Calculations on CrCo$_{3}$S$_{4}$ [#215] (+2% biaxial strain in the (001) plane) with rSCAN (remark: doubtful: the average over energy may be far from the value at the Fermi level itself, and can even change the other way) yield a density of electronic states g(E) within roughly 0.2 eV on either side of the Fermi level of 0.834 states/eV per atom.
With DFT-LDA, we obtain for W$_{2}$CoAl$_{3}$ [#166] a density of electronic states g(E) within roughly 0.2 eV on either side of the Fermi level of 0.308 states/eV per atom.
With r2SCAN+rVV10, we obtain for A15 Mo$_{3}$Sn a density of electronic states g(E) within roughly 0.2 eV on either side of the Fermi level of 0.550 states/eV per atom.
Calculations on Cu$_{2}$ZnGaTe$_{4}$ [#82] (+1% uniaxial strain along [100]) with r2SCAN meta-GGA yield a density of electronic states g(E) within roughly 0.2 eV on either side of the Fermi level of 0.449 states/eV per atom, a strain energy of 0.546 meV/atom and a uniaxial stress σ (positive in tension) of 0.610 GPa.